Within r²SCANh, Sn$_7$Sr$_{16}$TeO$_{32}$ in P2/m, monoclinic is found to have a magnetization M of 0.0 μ_B/atom.
Within r2SCAN, intermetallic Fe$_2$Pt in I4/mmm, tetragonal is found to have a magnetization M of 2.1 μ_B/atom.
the palladium silicide Pd$_2$Si in I4/mmm, tetragonal was studied in r2SCAN, where its magnetization M equals 0.0 μ_B/atom.
the silver indium oxide Ag$_3$In$_4$O$_8$ in P2/m, monoclinic was studied in r2SCAN (remark: the magnetic order is undecided), where its magnetization M equals 0.0 μ_B/atom.
SiB$_2$CP$_2$ in Cmc2$_1$, orthorhombic was studied in HSE06+D3, where its magnetization M equals 0.0 μ_B/atom.
Within r2SCAN, Cu3Zr8N12 in R-3m (remark: the magnetic order is undecided) is found to have a magnetization M of 0.0 μ_B/atom.
Within r2SCAN, Ti2BiN in Pmmn is found to have a magnetization M of 0.0 μ_B/atom.
Within r2SCAN, HfPd2Pt6 in P63/mcm is found to have a magnetization M of 0.0 μ_B/atom.
the lithium titanium tantalum nitride LiTi$_2$Ta$_3$N$_6$ in P6$_3$/mcm, hexagonal was studied in r2SCAN, where its magnetization M equals 0.0 μ_B/atom.
HfTa2Au in P4/nmm was studied in r2SCAN, where its magnetization M equals 0.0 μ_B/atom.
Within r2SCAN, intermetallic CsLi$_3$Pt$_8$Al$_{16}$ in R$\bar{3}$m, rhombohedral is found to have a magnetization M of 0.0 μ_B/atom.
the aluminum rhodium sulfide Al$_3$RhS$_6$ in R3, rhombohedral was studied in r2SCAN, where its magnetization M equals 0.0 μ_B/atom.
NaSbTeO$_6$ in P$\bar{3}$1c, trigonal was studied in r2SCAN, where its magnetization M equals 0.0 μ_B/atom.
Within r2SCAN, the lithium hafnium nitride Li$_2$HfN$_2$ in R$\bar{3}$m, rhombohedral is found to have a magnetization M of 0.0 μ_B/atom.
V$_7$Nb$_7$MgAsO$_{32}$ in P1, triclinic was studied in r²SCAN+U (remark: the magnetic order is undecided), where its magnetization M equals 0.1 μ_B/atom.
Within rev-vdW-DF2, KSn2Sb2 in R-3m is found to have a magnetization M of 0.0 μ_B/atom.